Q: What does rev-vdW-DF2//r2SCAN+rVV10 give for the ligand transfer F* + AlCl(CH3)2 → Cl* + AlF(CH3)2, which hands Cl to a top Hf atom (originally bonded to 5 F and 3 O; already with 1 Cl in place of as many F) on fluorinated monoclinic HfO2(-111), with 18.3 F per nm² (1.31 nm² cell) (remark: not checked against measurements; the ligand ends on another atom; the starting surface has a lower form; the surface is metastable, as it has a lower form)?
A: The reaction energy (from the most strongly bound state found to the separated products) is 1.64 eV.

Q: What does optB88-vdW//rev-vdW-DF2 give for the reaction Ni(dmap)2* → Ni(CH3N(CH3)CHCH(CH3)O)(dmap)* + H* on Ni/Si-terminated NiSi(111) (dmap: 1-dimethylamino-2-propoxide) (remark: this method puts whole depositions too far uphill)?
A: The reaction energy (each species adsorbed separately) is 0.34 eV.

Q: What does RPBE//rev-vdW-DF2 give for CH$_3$CHCHC* dissociating to CH$_2$CHCHC* + H* on Al/Cu-terminated θ-CuAl$_2$(101) (remark: not checked against measurements; the surface itself rearranges)?
A: The reaction energy (each species adsorbed separately) is 0.55 eV.

Task: estimate the optB88-vdW//rev-vdW-DF2 result for the surface reaction H$_2$O(ads) + O(ads) → 2 OH(ads) on Ir(100) (remark: not checked against measurements).
Answer: reaction energy (each species adsorbed separately) -0.47 eV

Task: estimate the r2SCAN+rVV10 result for the reaction ZnEt* → Zn* + Et* (further dissociation; following ZnEt2 → ZnEt* + Et*; the grafted Zn is bonded to one Ge of the surface) on bare Ge(100), with buckled dimers (p(2×2)) (in-plane supercell area 1.28 nm²) (remark: not checked against measurements).
Answer: reaction energy -0.46 eV

Task: estimate the optB88-vdW//rev-vdW-DF2 result for the reaction SiH2Cl2* → SiHCl2* + H* on Si-terminated IrSi(011) (axes b < a < c) precovered with 4.4 PF3 per nm² (slab cell with a surface area of 1.57 nm²) (remark: not checked against measurements).
Answer: reaction energy (each species adsorbed separately) 0.05 eV

Q: What does RPBE//rev-vdW-DF2 give for SiFI* dissociation to SiI* + F* over Si-terminated HfSi(210) (lattice constants b < c < a) (remark: not checked against measurements)?
A: The reaction energy (each species adsorbed separately) is -0.28 eV.

Q: What does rev-vdW-DF2 give for the reaction Ti(N(CH3)2)2(NH2)(Cp)* → Ti(HN(CH3)2)(N(CH3)2)Cp(NH)* on N/Ti-terminated TiN(100) (remark: this method puts whole depositions too far uphill)?
A: The reaction energy (each species adsorbed separately) is 0.59 eV.

Task: estimate the r2SCAN+rVV10 result for the etch step *RuI + *I → RuI2(g) (the Ru is an adatom, and takes I from the terrace) on Ru(0001) with 1.0 I per nm² on its terrace (1.01 nm² cell) (remark: not checked against measurements; the initial surface has a lower form; the open-shell product is less sure).
Answer: reaction energy (to the separated products) 6.21 eV

Task: estimate the RPBE//r2SCAN+rVV10 result for the reaction Me* + H* → CH4 (ligand's removal by adsorbed hydrogen; following CH4 → Me* + H*) on bare Co(0001) (0.84 nm² cell) (remark: not checked against measurements).
Answer: reaction energy (to the separated products) -0.52 eV, reaction energy (to the adsorbed products, before desorption) -0.41 eV and desorption energy of the gaseous product -0.11 eV

Q: What does rev-vdW-DF2 on r2SCAN+rVV10 geometries give for the reaction Si-O + H2S → Si-SH + H-O of one molecule with one Si-O bond in BPSG with an atomic ratio B:P:Si = 3:2:14 (modeled as Si$_{28}$B$_6$P$_4$O$_{75}$) (single site chosen for low TS energy, bond length: 1.66 Å, attacked Si coordination: 4 O, leaving O coordination: 1 P + 1 Si, bond angle at that O: 123°) (remark: the same calculation in r2SCAN+rVV10 missed its lab check on reaction energies; the glass is a bond-switching model; other bonds change too; includes a lasting rearrangement of the glass)?
A: The reaction energy (from the free gas and the empty glass, negative if favourable) is 0.10 eV.

Task: estimate the RPBE//rev-vdW-DF2 result for the reaction (EtCp)* → cyclo[C(CHCH3)CHCHCHCH]* + H* on Al-terminated Ni2Al3(10-11) (remark: not checked against measurements).
Answer: reaction energy (each species adsorbed separately) -0.19 eV

Q: What does rev-vdW-DF2 on r2SCAN+rVV10 geometries give for the reaction Si-O + H2 → Si-H + H-O of one molecule with one Si-O bond in amorphous Zn2SiO4 (at one 1.68 Å bond picked as typical, with the attacked Si bonded to 4 O, and the leaving O to 1 Si and 3 Zn at angles of 87°, 108° and 108° to the bond) (remark: the same calculation in r2SCAN+rVV10 missed its lab check on reaction energies; a learned potential made the glass; other bonds change too; the search is unsure in glasses with a metal; reducing the cations instead may be far more favourable)?
A: The reaction energy (from the free gas and the empty glass, negative if favourable) is 1.23 eV.

Task: estimate the r2SCAN+rVV10 result for the reaction Si-O + H2 → Si-H + H-O of one molecule with one Si-O bond in compacted SiO$_2$ glass (for one 1.65 Å Si–O bond selected for low product energy, attacked Si coordinated by 4 O, leaving O by 2 Si, Si–O–Si angle 124°) (remark: this method missed its lab check on reaction energies; the glass is a bond-switching model).
Answer: reaction energy (from the free gas and the empty glass, negative if favourable) 0.28 eV

Q: What does r2SCAN+rVV10//rev-vdW-DF2 give for the reaction Zr(C2H5)I3* → ZrI3* + C2H5* on Al-terminated D023-ZrAl3(110) (remark: this method puts whole depositions too far uphill)?
A: The reaction energy (each species adsorbed separately) is 0.33 eV.

Task: estimate the rev-vdW-DF2 on r2SCAN+rVV10 geometries result for the reaction S-S + HBr → S-Br + H-S of one molecule with one S-S bond in amorphous GeS2 (at one 2.06 Å bond picked as typical, with the attacked S bonded to 1 S and 1 Ge, and the leaving S to 1 S and 1 Ge at an angle of 94° to the bond) (remark: the same calculation in r2SCAN+rVV10 missed its lab check on reaction energies; a learned potential made the glass).
Answer: reaction energy (from the free gas and the empty glass, negative if favourable) 0.00 eV

Q: What does r2SCAN+rVV10//rev-vdW-DF2 give for the surface reaction SiF$_3$CH$_3$_ads → CH$_3$_ads + SiF$_3$_ads at the Co/Si-terminated (110) surface of CoSi$_2$ (remark: not checked against measurements)?
A: The reaction energy (each species adsorbed separately) is -0.40 eV.

Q: What does r2SCAN+rVV10//rev-vdW-DF2 give for the surface reaction NiCl$_2$(ads) + H(ads) → NiCl(ads) + HCl(ads) on Ni(111) (remark: this method puts whole depositions too far uphill)?
A: The reaction energy (each species adsorbed separately) is 2.04 eV.

Q: What does rev-vdW-DF2 give for the reaction Ru(EtCp)2* → Ru(cyclo[C(CH2CH2)CHCHCHCH])(EtCp)* + H* on Al/Ru-terminated RuAl(110) (remark: this method puts whole depositions too far uphill; an adsorbate's ring lies on the surface, and has nearly left its metal)?
A: The reaction energy (each species adsorbed separately) is -1.45 eV.

Task: estimate the r2SCAN+rVV10//rev-vdW-DF2 result for the reaction NH3* → NH2* + H* on Rh(111) precovered with 9.9 CO per nm² (1.01 nm² cell) (remark: not checked against measurements; the slab's lower magnetic state isn't used).
Answer: reaction energy (each species adsorbed separately) 1.03 eV

Task: estimate the r2SCAN+rVV10 result for the ligand transfer F* + Zn(CH3)2 → CH3* + ZnF(CH3), which hands CH3 to a top In atom (originally bonded to 3 O and 3 F) on fluorinated bixbyite In$_2$O$_3$(111) with 3.4 F/nm² (1.78 nm² slab cell) (remark: not checked against measurements).
Answer: reaction energy (from the separated reactants to the separated products) 0.91 eV, reaction energy (from the separated reactants to the adsorbed products, before desorption) -0.68 eV and desorption energy of the gaseous product 1.58 eV

Q: What does HSE06-D3(BJ)//r2SCAN+rVV10 with a CCSD(T) cluster correction give for the etch step (*Si)SiF3 + F(g) → *Si• + SiF4(g) (F• breaking the last Si-Si back bond) on Si(111) with one H on each top Si atom (1.15 nm² slab cell) (remark: not checked against measurements)?
A: The reaction energy (from the separated reactants to the separated products) is -3.74 eV.

Q: What does RPBE//rev-vdW-DF2 give for the reaction Al(C2H5)2(EtCp)* → Al(C2H5)(EtCp)* + C2H5* on Al-terminated NiAl(100) (remark: this method puts whole depositions too far uphill; an adsorbate's ring lies on the surface, and has nearly left its metal)?
A: The reaction energy (each species adsorbed separately) is -0.52 eV.

Q: What does r2SCAN+rVV10 give for the reaction Si-OH + CH3OH → Si-OCH3 + H2O of one molecule with one Si-OH bond in OH-containing amorphous SiO$_2$ (OH/Si molar ratio 1/6, cell composition Si$_{36}$O$_{75}$H$_6$) (minimum from a search over such bonds) (remark: this method missed its lab check on reaction energies; the glass is a bond-switching model)?
A: The reaction energy (from the free gas and the empty glass, with the by-product removed to the gas, negative if favourable) is -0.18 eV.